Calculated properties

Q: What does r2SCAN give for Mn2MoGe in I4/mmm, no. 139?
A: The magnetization M is 0.00 Bohr magnetons per atom.

Task: estimate the r2SCAN result for WNiP in P-62m, no. 189.
Answer: magnetization M 0.00 Bohr magnetons per atom

Q: What does r2SCAN give for Mg2ZrO4 in P4122?
A: The magnetization M is 0.00 Bohr magnetons per atom.

Q: What does r2SCAN+rVV10 give for Bi2SnS5 in Pnma, no. 62?
A: The magnetization M is 0.00 Bohr magnetons per atom.